Q: What does hybrid DFT (HSE06) give for the W$_\text{Hf}$–Sn$_\text{Hf}$ pair in m-HfO$_2$ (charge -1, spin 1/2, about C1 symmetry, nucleus: W with 7 O at 2.03 to 2.18 Å, part of the defect and with the most spin) (remark: transition-metal guests' couplings missed their lab check; this charge is never the stable one; may be spin-contaminated; much of the isotropic part may be the PAW potential's error; the PAW potential made test molecules' isotropic parts too large; the orbital term is left out, and may be large; the isotropic part lacks core polarization; in a test radical the isotropic part was over 25% off the all-electron value)?
A: The smallest-magnitude principal value of A(¹⁸³W) is -303 MHz, the ¹⁸³W hyperfine tensor principal value of intermediate magnitude is -343 MHz and the A(¹⁸³W) principal value (largest in magnitude) is -378 MHz.

Task: estimate the hybrid DFT (HSE06) result for W on Ti's site in rutile TiO2 (P42/mnm) (charge 0, spin 1, about Cs symmetry, nucleus: W with 6 O at 1.87 to 1.99 Å, part of the defect, 3.61 Å from the atom with the most spin) (remark: transition-metal guests' couplings missed their lab check; much of the isotropic part may be the PAW potential's error; the PAW potential made test molecules' isotropic parts too large; the orbital term is left out, and may be large; the isotropic part lacks core polarization; in a test radical the isotropic part was over 25% off the all-electron value).
Answer: smallest-magnitude principal value of A(¹⁸³W) -31.6 MHz, ¹⁸³W hyperfine tensor principal value of intermediate magnitude -34.5 MHz and A(¹⁸³W) principal value (largest in magnitude) -77.3 MHz

Task: estimate the hybrid DFT (HSE06) result for the W$_\text{Ga}$ defect in zinc-blende GaAs (F$\bar{4}$3m) (charge +1, spin 1, about Td symmetry, nucleus: W with 4 As at 2.46 Å, part of the defect and with the most spin) (remark: transition-metal guests' couplings missed their lab check; much of the isotropic part may be the PAW potential's error; the PAW potential made test molecules' isotropic parts too large; the orbital term is left out, and may be large; the isotropic part lacks core polarization; in a test radical the isotropic part was over 25% off the all-electron value).
Answer: smallest-magnitude principal value of A(¹⁸³W) -50.2 MHz, ¹⁸³W hyperfine tensor principal value of intermediate magnitude -50.2 MHz and A(¹⁸³W) principal value (largest in magnitude) -50.2 MHz